Calculated properties

Nb3WS8 [C2/m]
functional: LDA
volume: 17 Å³/atom